Computed values

When WZr<sub>3</sub>O<sub>8</sub> (space group P-4m2) is calculated with LDA, the density of states within about 0.4 eV of the Fermi energy is 0.291 states/eV per atom. We ran PBEsol on the (010) surface of Pb3Se2Te (space group C2/c) (6.6 Å film) and found that its surface energy is 0.52 J/m². When Si substituting for Al in AlBN2 (space group P3m1) (1 in 9) is calculated with PBEsol, the energy of substitution is 2.21 eV. When Ag substituting for Pd (AgPd) (4-fold site) in dipalladium silicide (space group P31m) (1 in every 18 substituted) is calculated with PBEsol, the density of states within about 0.4 eV of the Fermi energy is 0.165 states/eV per atom.